Within PBE, Cu<sub>2</sub>InGaSe<sub>4</sub> [#121] (uniaxial [001] strain of +2.25%) is found to have a volume per atom of 24 Å^3/atom.